When BaIrGe3 in Fmm2, no. 42 is calculated with DFT-HSE06, the density of electronic states g(E) within roughly 0.4 eV on either side of the Fermi level is 0.328 states/eV per atom.
When antiperovskite La3InN in Pm-3m is calculated with TM, the density of electronic states g(E) within roughly 0.4 eV on either side of the Fermi level is 0.550 states/eV per atom.
We ran DFT (LDA) on CsCl-type ScAg and found that its density of electronic states g(E) within roughly 0.4 eV on either side of the Fermi level is 1.060 states/eV per atom.
When TaWMo2S8 in P3m1, no. 156 (biaxially strained by +1% in the (0001) plane) is calculated with DFT (LDA), the density of electronic states g(E) within roughly 0.4 eV on either side of the Fermi level is 0.185 states/eV per atom.
When zincblende Sn0.5Ge0.5 is calculated with DFT-HSE06, the density of electronic states g(E) within roughly 0.4 eV on either side of the Fermi level is 0.027 states/eV per atom and the maximum zone-centre phonon frequency ω_max of the modelled cell is 241.0 1/cm.
When InTaSe4 in P2/c, no. 13 (uniaxially strained by +2% along [100]) is calculated with rev-vdW-DF2, the density of electronic states g(E) within roughly 0.4 eV on either side of the Fermi level is 0.216 states/eV per atom.
We ran LDA (VWN) on ScNi3B2 in P6/mmm and found that its density of electronic states g(E) within roughly 0.4 eV on either side of the Fermi level is 0.613 states/eV per atom.
We ran DFT-r2SCAN on Ge4AsP3 in I4mm and found that its density of electronic states g(E) within roughly 0.4 eV on either side of the Fermi level is 0.209 states/eV per atom, its maximum zone-centre phonon frequency ω_max of the modelled cell is 334.2 1/cm and its GeP–GeAs mixing energy (I4mm endmembers as reference) is 10.7 meV atom⁻¹.
We ran DFT-PBEsol on ordered InSn0.75Ge0.25Bi in Cm, no. 8 and found that its density of electronic states g(E) within roughly 0.4 eV on either side of the Fermi level is 0.523 states/eV per atom.
When ZrTaSe4 in C2/m is calculated with r2SCAN+D3(BJ), the density of electronic states g(E) within roughly 0.4 eV on either side of the Fermi level is 0.361 states/eV per atom and the maximum zone-centre phonon frequency ω_max of the modelled cell is 285.0 1/cm.
We ran DFT-r2SCAN on Ti2Cu3Ag in P-6m2, no. 187 and found that its density of electronic states g(E) within roughly 0.4 eV on either side of the Fermi level is 0.669 states/eV per atom, its maximum zone-centre phonon frequency ω_max of the modelled cell is 250.0 1/cm and its TiCu2–TiAg2 mixing energy (P6/mmm endmembers as reference) is 38.88 meV atom⁻¹.
When TiVC in I4_1md, no. 109 is calculated with DFT (LDA), the density of electronic states g(E) within roughly 0.4 eV on either side of the Fermi level is 0.730 states/eV per atom.